Simulation summary

Crystal, Space group, Case, Functional, Remark, Result
V_O near the a-La₂O₃/a-HfO₂ interface, -, "5.4 Å deep in the a-HfO₂ layer measured from interface 1, bonded to 3 Hf", TASK, one site in one model; a metastable level in HSE06; the carrier is trapped on other atoms nearby; the same calculation in HSE06 missed its lab check, "ε(-1/-2) − E_VBM, a-La₂O₃ 3.74 eV"
h-BN, -, "complex formed by C replacing N and C replacing N, at the measured lattice, charge +1, spin 1/2, about C2v symmetry, nucleus: N with 3 B at 1.42 to 1.46 Å, 2.56 Å from the atom with the most spin", r2SCAN on HSE06 geometries, in a test radical the isotropic part was over 25% off the all-electron value, isotropic hyperfine parameter A_iso of ¹⁴N 7.45 MHz; dipolar hyperfine coupling T of ¹⁴N (A∥ = A_iso + 2T) 6.48 MHz
gaseous Ni(dmamp)2, -, name: bis(1-dimethylamino-2-methyl-2-propoxo)nickel, binary-encounter-Bethe (BEB) theory on G0W0 levels//ωB97X-D3(BJ), not checked against measurements, total ionisation cross section σ_ion for 8 eV electrons 0.126 Å²; total ionisation cross section σ_ion for 10 eV electrons 1.02 Å²; total ionisation cross section σ_ion for 12 eV electrons 2.45 Å²; total ionisation cross section σ_ion for 15 eV electrons 6.85 Å²; total ionisation cross section σ_ion for 20 eV electrons 16.9 Å²; total ionisation cross section σ_ion for 30 eV electrons 32.0 Å²
monoclinic HfO₂, #14, "complex formed by an O self-interstitial and an interstitial H atom, total magnetic moment 1 μB for q = -2 and 0 μB for q = -3, metastable configuration at q = -3", HSE06 hybrid DFT, "one charge is never the lowest (negative U); the pair isn't bound at some charges; the carrier moves to other atoms on the way, and a lower barrier may exist; one vibration describes it poorly; the host also self-traps holes; such barriers missed their lab check, and real ones can be far lower", "classical hole trapping barrier from configuration-coordinate potential energy curves, defect charge -3 before capture 0.50 eV"
hexagonal La₂O₃, #164, "Y replacing La, charge -1, spin 1/2, about Cs symmetry, nucleus: La with 7 O at 2.30 to 2.76 Å, 6.74 Å from the atom with the most spin", PBEsol on HSE06 geometries, the defect's images may have set the spin's place, atomic spin population (Voronoi partitioning) 0.009 electrons
Os2Al3, I4/mmm, "free-standing 2.2 nm thick (110) film, 10 atomic layers, 300 K, current along [1-1-1]", PBEsol on rescaled r2SCAN geometries, not checked against measurements, "G_ball/W 8.96 G₀/nm; ballistic conductance per unit cross-sectional area 0.316 ×10¹⁵ S/m²; ballistic conductance per area normalized to the bulk value 1.02; bulk-normalized conductivity (CRTA, same τ as bulk) 0.667"
HfZrO4, Pc, "W on Hf's site next to a vacancy of O, polar orthorhombic phase, Hf and Zr in alternate (001) planes, charge +1, spin 1/2, on the O site with 2 Hf and 2 Zr at a mean 2.19 Å, about C1 symmetry, nucleus: Zr with 6 O at 2.06 to 2.23 Å, 3.41 Å from the atom with the most spin", HSE06 hybrid DFT, not checked against measurements, quadrupole interaction constant eQV_zz/h for zirconium-91 -49.9 MHz; quadrupolar asymmetry parameter η_Q 0.07
"Si(100)-(2×1), with one Cl on each dimer atom", -, "reacted SiH2 (turned into ClH2Si (with Cl from the slab, on Si)), coverage 0.85 per nm²", r2SCAN on r2SCAN+rVV10 geometries, other products may be lower, adsorbate-induced vacuum level shift relative to the adsorbate-free surface -0.03 eV
IrAl, Pm-3m, "randomly placed interstitial N atoms, 2.8 per 100 lattice sites, begun on the site that a DFT search chose", DFT (PBEsol), the interstitials may not be on their most stable site; many interstitials left their starting site, change in energy per interstitial if begun instead on the site that a learned potential chose 0.03 eV
amorphous SiO₂ surface carrying 4.1 × 10¹⁴ OH/cm², -, "band of the Si-O stretch of OH bonded to Si (the lower in wavenumber of 2 such; one mode per cell) at the reacting site before the step O-SiHCl2* + H2O → O-SiHCl(OH)* + HCl (earlier: SiHCl3 binds at O-H and loses Cl as HCl), 1.5 nm² surface cell", DFT (PBEsol), "one small patch, and a learned potential made the glass", ⟨d⟩ of the stretching bonds 1.638 Å
"amorphous multicomponent oxide with In, Ga and Zn cations in a mole ratio of 2:1:3", -, hydroxyl's O at an O vacancy holding two H (charge +2), LAK ΔSCF on r2SCAN geometries, "a learned potential made the glass; without the cell's charged background, about 0.2 eV higher per unit of positive charge; some sites include a lasting rearrangement of the glass", "O 1s BE shift vs. the defect-free film's O mean (average of 7 sites) 1.67 eV; shift in O 1s core-electron binding energy (ΔCEBE) from the O average of the film without defects, minimum of 7 sites 1.21 eV; ΔBE(O 1s) relative to the O mean in the defect-free film (max of 7 sites) 2.11 eV"
bare (010)-oriented β-Ga₂O₃ surface, -, "band of the antisymmetric C-H stretch of CH3 bonded to Si (4 modes per cell) at the reacting site after the step SiMe3(NMe2) → SiMe3* + NMe2*, 1.4 nm² surface cell", rev-vdW-DF2, not checked against measurements; the product may have lower forms, infrared intensity per cell for polarization perpendicular to the surface 13 km/mol